{"compound": "NbW2MoS8", "space_group": "P3m1", "system": "-2.4% uniaxial strain along [1-100]", "method": "r2SCAN+rVV10", "a [Å]": 3.160, "lattice parameter c [Å]": 24.84, "ρ_calc [g/cm³]": 6.190, "mean nearest-neighbor separation [Å]": 2.403, "shortest center-to-vertex distance in the S coordination polyhedron [Å]": 2.391, "first-shell S bond distance (max.) [Å]": 2.447}